DFT results

- alpha-quartz SiO2 in P3221, Ge on Si's site next to Mg on Si's site, in its lowest form at each charge: DD-r²SCAN (remark: depends on the cell's size; its two charges lie on unlike sites or axes; not checked against measurements) pressure coefficient of the (0/-1) transition level relative to the valence band maximum -34 meV/GPa, pressure coefficient of the (0/-1) transition level relative to the conduction band, as depth below the CBM 163 meV/GPa